DFT results

Compound & Symmetry & Functional & Remark & Mean electron mass [m_e] \\
\hline
In$_4$GaP$_4$As & Imm2 & DFT-r2SCAN & - & 0.07 \\
TiAuGa & F$\bar{4}$3m & DFT-PBEsol & - & 0.69 \\
AgBSSe & I2$_1$2$_1$2$_1$ & SG4 & - & 0.31 \\
KRhSe$_2$ & P$\bar{3}$m1 & DFT-r2SCAN & - & 0.37 \\
Ba3CaH4N4 & I4mm & DFT-PBEsol & - & 0.32 \\
LaGaSeS & Pm & TM & - & 0.45 \\
MgPb$_2$SnSe$_4$ & C2/m & GLLB-SC & - & 0.24 \\
Zn$_2$SiGePAs$_3$ & P1 & TASK & - & 0.20 \\
SnZnS$_2$ & C2 & DFT-HSE06 & - & 0.42 \\
In$_3$YSb$_2$Se$_6$ & Cm & DFT-r2SCAN & doubtful & 0.29 \\
SrSnSO$_6$ & P312 & DFT-r2SCAN & - & 0.44 \\
BeHg$_3$S$_4$ & I$\bar{4}$2m & r2SCAN+D3(BJ)-ATM & - & 0.11 \\
Cd$_2$Zn$_2$SeTe$_3$ & Cm & DFT-PBEsol & - & 0.06 \\
SrZrAs$_2$O$_8$ & C2/m & optB88-vdW & doubtful & 0.99 \\
LiTaN2 & I-42d & DFT-HSE06 & - & 0.50 \\
LiYF$_4$ & P4/mmm & DFT-r2SCAN & doubtful & 2.00 \\
BaSr3S4 & P4/mmm & DFT (LDA) & - & 0.40 \\
ZnIn$_2$SnP$_4$ & I$\bar{4}$2m & DFT-PBEsol & - & 0.06 \\
MgBiSbF12 & P1 & vdW-DF2 & - & 1.45 \\
CuGaCl$_4$ & I$\bar{4}$ & DFT-PBEsol & - & 0.50 \\
NaTlIn2Cl4 & P2/m & DFT (LDA) & - & 0.48 \\
RbMgSbCl$_6$ & P312 & DFT-r2SCAN & - & 1.44 \\
Na$_3$WO$_3$F$_3$ & R3 & AM05 & - & 2.44 \\
NaIn$_3$P$_2$Te$_2$ & P$\bar{4}$m2 & DFT-r2SCAN & - & 0.12 \\
BaLuAgSe$_3$ & Cmcm & r2SCAN+D3(BJ) & - & 0.60 \\
Sr$_4$SbBiO & I4mm & DFT-PBEsol & - & 0.19 \\
AlInSi$_2$O$_7$ & C2 & DFT-r2SCAN & - & 0.45 \\
Rb$_2$ZnSnTe$_4$ & I$\bar{4}$2m & OFR2 & - & 0.34 \\
Sr$_2$CdO$_2$Br$_2$ & C2/m & r2SCAN+D3(BJ) & - & 0.39 \\
CsNaCdO$_2$ & C2/m & r2SCAN+D3(BJ)-ATM & - & 0.32 \\
NaCuC$_2$ & P4/mmm & mBJ & - & 0.43 \\
Rb$_2$PN$_5$ & Fmmm & r2SCAN+D3(BJ) & - & 1.07 \\